Calculated properties

When tetragonal Zr4Al [I4/m] is calculated with EAM (force field), the elastic constant C44 is 39.90 GPa, the polycrystalline Poisson's ratio ν (Hill average) is 0.384, the polycrystalline longitudinal elastic wave velocity v_l is 4.465 km/s, the polycrystalline transverse sound velocity is 1.935 km/s and the θ_D from the mean sound velocity is 230.3 K. We ran SevenNet-0 (machine-learned potential) on rhombohedral Mg2AuCu3 [R-3m] and found that its elastic constant C44 is 27.87 GPa, its polycrystalline Poisson's ratio ν (Hill average) is 0.359, its polycrystalline longitudinal elastic wave velocity v_l is 4.286 km/s, its polycrystalline transverse sound velocity is 2.009 km/s and its θ_D from the mean sound velocity is 269.2 K. When trigonal Ti3VC2Ga2 [P3m1] is calculated with MACE-MPA-0 (machine-learned potential), the elastic constant C44 is 101.7 GPa, the polycrystalline Poisson's ratio ν (Hill average) is 0.244, the polycrystalline longitudinal elastic wave velocity v_l is 7.034 km/s, the polycrystalline transverse sound velocity is 4.090 km/s and the θ_D from the mean sound velocity is 571.1 K. We ran optPBE-vdW on cubic MgScCuZn [F-43m] and found that its elastic constant C44 is 58.34 GPa, its isotropically averaged Drude plasma energy is 5.122 eV, its ρ_0λ averaged over transport directions is 11.18 10⁻¹⁶ Ω m², its polycrystalline Poisson's ratio ν (Hill average) is 0.271, its polycrystalline longitudinal elastic wave velocity v_l is 5.115 km/s and its polycrystalline transverse sound velocity is 2.869 km/s. When cubic NiAlSn [F-43m] is calculated with HSE06, the elastic constant C44 is 53.88 GPa, the polycrystalline Poisson's ratio ν (Hill average) is 0.300, the polycrystalline longitudinal elastic wave velocity v_l is 5.346 km/s, the polycrystalline transverse sound velocity is 2.856 km/s and the θ_D from the mean sound velocity is 369.6 K. When rhombohedral NaRhS2 [R-3m] is calculated with PET-MAD-S 1.6 (machine-learned potential), the elastic constant C44 is 34.92 GPa, the polycrystalline Poisson's ratio ν (Hill average) is 0.269, the polycrystalline longitudinal elastic wave velocity v_l is 5.274 km/s, the polycrystalline transverse sound velocity is 2.963 km/s and the θ_D from the mean sound velocity is 377.4 K. When hexagonal La2GaSn2Ge [P-6m2] is calculated with PET-OMat-S (machine-learned potential), the elastic constant C44 is 29.67 GPa and the polycrystalline Poisson's ratio ν (Hill average) is 0.402. We ran PBEsol on InGa2B2Sb5 [R3m] and found that its elastic constant C44 is 29.54 GPa, its polycrystalline Poisson's ratio ν (Hill average) is 0.286, its empirically predicted hardness H_V is 4.476 GPa, its polycrystalline longitudinal elastic wave velocity v_l is 4.117 km/s, its polycrystalline transverse sound velocity is 2.252 km/s and its θ_D from the mean sound velocity is 255.2 K. When tetragonal TaRh2Ru [P4/mmm] is calculated with PET-OMat-S (machine-learned potential), the elastic constant C44 is 177.0 GPa, the polycrystalline Poisson's ratio ν (Hill average) is 0.277, the polycrystalline longitudinal elastic wave velocity v_l is 5.623 km/s, the polycrystalline transverse sound velocity is 3.123 km/s and the θ_D from the mean sound velocity is 422.2 K. We ran PET-OMAD-S (machine-learned potential) on Hg2AgAlS4 [I-42m] and found that its elastic constant C44 is 23.15 GPa, its polycrystalline Poisson's ratio ν (Hill average) is 0.374, its polycrystalline longitudinal elastic wave velocity v_l is 3.809 km/s, its polycrystalline transverse sound velocity is 1.707 km/s and its θ_D from the mean sound velocity is 201.9 K. When tetragonal TaAs (tantalum arsenide) [I41md] is calculated with r2SCAN, the elastic constant C44 is 91.85 GPa, the highest Gamma-point phonon wavenumber of the calculated cell is 274.3 cm-1, the polycrystalline Poisson's ratio ν (Hill average) is 0.267, the polycrystalline longitudinal elastic wave velocity v_l is 5.176 km/s, the polycrystalline transverse sound velocity is 2.919 km/s and the θ_D from the mean sound velocity is 373.1 K. We ran rVV10 on SnTiS2Se2 [P3m1] and found that its elastic constant C44 is 7.14 GPa and its polycrystalline Poisson's ratio ν (Hill average) is 0.285. When Ag3Cu [I4/mmm] is calculated with EAM (force field), the elastic constant C44 is 54.58 GPa and the polycrystalline Poisson's ratio ν (Hill average) is 0.362. We ran PET-OMAD-S (machine-learned potential) on trigonal PbPtWO6 [P312] and found that its elastic constant C44 is 36.82 GPa, its polycrystalline Poisson's ratio ν (Hill average) is 0.340, its polycrystalline longitudinal elastic wave velocity v_l is 4.104 km/s, its polycrystalline transverse sound velocity is 2.019 km/s and its θ_D from the mean sound velocity is 279.8 K. We ran PET-OMat-S (machine-learned potential) on SrNiCuGa [R3m] and found that its elastic constant C44 is 13.11 GPa, its polycrystalline Poisson's ratio ν (Hill average) is 0.307, its polycrystalline longitudinal elastic wave velocity v_l is 4.066 km/s, its polycrystalline transverse sound velocity is 2.144 km/s and its θ_D from the mean sound velocity is 261.2 K. When hexagonal In3PAs2 [P63mc] is calculated with GFN1-xTB (tight binding), the elastic constant C44 is 13.21 GPa, the polycrystalline Poisson's ratio ν (Hill average) is 0.363, the empirically predicted hardness H_V is 2.640 GPa, the polycrystalline longitudinal elastic wave velocity v_l is 3.919 km/s, the polycrystalline transverse sound velocity is 1.819 km/s and the θ_D from the mean sound velocity is 202.0 K.